Simulation summary

When FeZr$_{2}$Sc (space group Pnma, #62) is calculated with r2SCAN-L (remark: doubtful: it includes the strain energy of another functional's geometry), the heat of formation is 0.0 eV atom⁻¹. We ran r2SCAN+SOC on IrLaGeN (space group P4/nmm, #129) and found that its density of states within about 0.2 eV of the Fermi energy is 0.302 states/eV per atom. We ran hybrid DFT (HSE06) on a neutral oxygen interstitial in Ga$_{2}$Zn$_{3}$Sr (space group P6/mmm, #191) (36-atom cell, from the pure elements) (remark: doubtful: it includes the strain energy of another functional's geometry) and found that its formation energy is -2.5 eV. When substitutional germanium on the phosphorus site (site 4 of 8) in Al$_{3}$Ga$_{5}$P$_{8}$ (space group Cm, #8) (1 in 16) is calculated with r2SCAN+D3(BJ) (remark: doubtful: the moment doesn't fit the electron count, so bands are partly filled on this k-mesh), the total spin magnetic moment of the cell is 0.555 μ_B and the maximum local spin moment is 0.117 μ_B.